First-principles data

cubic diamond (C), oxygen–boron defect pair (OC–BC) by hybrid DFT (HSE06) -> (+/0) charge transition level above the VBM 1.28 eV, (+/0) charge transition level below the CBM 4.02 eV, (0/-) charge transition level above the VBM 3.50 eV, (0/-) charge transition level below the CBM 1.80 eV, (-/2-) charge transition level above the VBM 4.99 eV, (-/2-) charge transition level below the CBM 0.32 eV
hexagonal Al2ILa2 (space group P63/mmc), (10-11) slab, terminated by La over Al by r2SCAN+rVV10 -> outward relaxation of surface La atoms relative to the slab center -0.18 angstrom
monoclinic C12H6KN4O2S (space group P21/m), (10-1) slab, terminated by H over H, C, half a plane of H, C, H, C, CH and N by r2SCAN+rVV10 -> surface energy 0.13 J/m2
tetragonal ErFe2Si2 (space group I4/mmm), (101) slab, terminated by half a plane of Er over Fe by DFT (r2SCAN) -> mean of the two principal surface stresses (tension positive) -0.1 N/m
tetragonal As4BeSi2Zn (space group I-4), (001) slab, terminated by half a plane of As over BeSi, from the bulk band edges by hybrid DFT (HSE06) -> ionization potential 5.84 eV
cubic Ca2Ge, carbon incorporated on the germanium sublattice (CGe), optimal growth conditions for forming the defect by r2SCAN with HSE06 band edges -> defect formation energy of the +4 charge state for EF at the valence band edge 2.46 eV, defect formation energy of the +3 charge state for EF at the valence band edge 2.15 eV, defect formation energy of the +2 charge state for EF at the valence band edge 2.14 eV, defect formation energy of the +1 charge state for EF at the valence band edge 2.12 eV, defect formation energy of the 0 charge state for EF at the valence band edge 2.04 eV
GeSi2As3 (space group C2/m), Ge vacancy by r2SCAN+rVV10 with HSE06 band edges (remark: further charges may be stable) -> PL FWHM (300 K, hole capture, initial charge -1) 0.26 eV
tetragonal ordered Ga0.5Al0.5Sb (space group I-42d), magnesium incorporated on the gallium sublattice (MgGa) by DD-RSH-CAM -> (0/-) charge transition level above the VBM 0.02 eV, (0/-) charge transition level below the CBM 1.44 eV
tetragonal H4PdRb2 (space group P42/mnm), (101) slab, terminated by Rb over 2 H by DFT (r2SCAN) -> surface energy 0.15 J/m2
triclinic C15H13ClN2O2S (space group P-1), carbon-site vacancy (VC), 2i, frac. coords. 0.24 0.99 0.43, atomic μ fixed by the host's decomposition phases by r2SCAN+rVV10 with HSE06 band edges (remark: further charges may be stable) -> defect formation energy of the +1 charge state for EF at the valence band edge 1.06 eV, defect formation energy of the 0 charge state for EF at the valence band edge 0.18 eV
orthorhombic Bi2O6Te (space group Cmce), (131) slab, terminated by 2 O over 3 O by DFT (r2SCAN) -> outward relaxation of surface O atoms relative to the slab center -0.17 angstrom
monoclinic F4InV (space group C2/c), (111) slab, terminated by F over F, F, F and In2V2, from the bulk band edges by r2SCAN+U -> electron affinity 4.50 eV
rhombohedral AlLaO3 (space group R-3c), aluminum-site vacancy (VAl) by hybrid DFT (HSE06) (remark: the host may rearrange around v_Al(+1)) -> total magnetisation (charge state +1) 2 μB
alpha-quartz O2Si (space group P3221), zirconium–boron defect pair (ZrSi–BSi) by hybrid DFT (HSE06) (remark: the host may rearrange around B_Si–Zr_Si(+1)) -> pair binding energy for Fermi level at the valence band maximum (positive if bound) 0.58 eV
rhombohedral Br3RhTe6 (space group R-3c), (02-21) slab, terminated by 2 Te over Te, from the bulk band edges by r2SCAN+rVV10 -> ionization potential 6.01 eV
beta-La2O6W, lanthanum-site vacancy (VLa), crystallographic site 4a located at 0.24, 0.05, 0.17 by hybrid DFT (HSE06) (remark: further charges may be stable) -> (0/3-) charge transition level above the VBM 1.70 eV, (0/3-) charge transition level below the CBM 3.05 eV
monoclinic F6Sn2V (space group C2/m) by r2SCAN+U+rVV10 -> exfoliation energy (E_exf) 23.6 meV/Å^2, exfoliation energy E_exf 77 meV atom⁻¹, exfoliation energy without layer relaxation 31.5 meV/Å^2
tetragonal BaLa2O5Zn (space group I4/mcm), (101) slab, terminated by half a plane of O over La, from the bulk band edges by hybrid DFT (HSE06) -> ionization potential 5.96 eV
monoclinic CdMg5S6 (space group C2/m), lithium incorporated on the magnesium sublattice (LiMg), Wyckoff site 4g, x = 0, y = 0.33, z = 0, growth conditions minimizing the defect's E_form by r2SCAN with HSE06 band edges (remark: further charges may be stable) -> defect formation energy with EF halfway between the VBM and CBM -0.30 eV
Li2AuSn2 (space group I41/amd), (101) surface, ending in Li over Au by DFT (r2SCAN) -> outward relaxation of surface Li atoms relative to the slab center -0.41 angstrom
tetragonal In2IrO6 (space group P42/mnm), (100) slab, terminated by O over 2 O, from the bulk band edges by hybrid DFT (HSE06) -> ionization potential 8.64 eV
triclinic DyGe2I8Rb (space group P-1) by r2SCAN+rVV10 -> average volume per atom 40.4 A^3/atom
tetragonal Cd3O5Si (space group P4/nmm), chromium incorporated on the cadmium sublattice (CrCd), Wyckoff 2c, x = 0.25, y = 0.25, z = 0.46 by r2SCAN with HSE06 band edges (remark: further charges may be stable) -> unpaired electron count at charge +3 1, unpaired electron count at charge +2 2, unpaired electron count at charge +1 3
beta-Ga2O3 (space group C2/m), tin–aluminum defect pair (SnGa–AlGa) by PBE0 -> pair binding energy for (Al_{Ga}–Sn_{Ga})⁺ formed from Al_{Ga}⁰ + Sn_{Ga}⁺ (positive if bound) 0.01 eV
A-type La2O3, germanium–germanium defect pair (GeLa–GeLa) by hybrid DFT (HSE06) (remark: some electrons of Ge_La–Ge_La(-4) may be the host's own; Ge_La–Ge_La(-4) may not be converged; the host may rearrange around Ge_La–Ge_La(-4); shallow levels aren't counted) -> lowest charge at which the defect is stable -4 e
orthorhombic NbNiP2 (space group Pnma), (101) slab, terminated by NiP over Ni by DFT (r2SCAN) -> mean of the two principal surface stresses (tension positive) 1.8 N/m
Al7BN8 (space group Cm), N vacancy, site 2a at 0.42 0 0.67 by hybrid DFT (HSE06) -> emission FWHM at 300 K for electron capture in charge state +2 0.69 eV
tetragonal NbO10V3 (space group P-4m2), (001) slab, terminated by 2 O over 3 O, from the bulk band edges by r2SCAN+rVV10 -> electron affinity 6.19 eV
α-BLi3O3, nitrogen incorporated on the oxygen sublattice (NO), Wyckoff site 4e at 0.14, 0.17, 0.72, growth conditions giving the lowest defect formation energy by r2SCAN with HSE06 band edges -> defect formation energy with EF halfway between the VBM and CBM 1.63 eV
cubic Gd2O3 (space group Ia-3), (110) slab, terminated by Gd4O6 over GdO2, from the bulk band edges by DFT (r2SCAN) -> ionization potential 4.73 eV
orthorhombic Ba5F2N4Zr (space group Amm2), (100) slab, terminated by half a plane of BaF2 over Ba2N, from the bulk band edges by DFT (r2SCAN) -> electron affinity 0.56 eV
monoclinic C7H7MnN7O (space group Cc), (010) slab, terminated by N over H, N (out of CN), H (out of CH2), HN (out of CHN), C (out of CHN), CH (out of CH2), C (out of CN), 2 H, C and N by r2SCAN+rVV10 -> outward relaxation of surface N atoms relative to the slab center -0.82 angstrom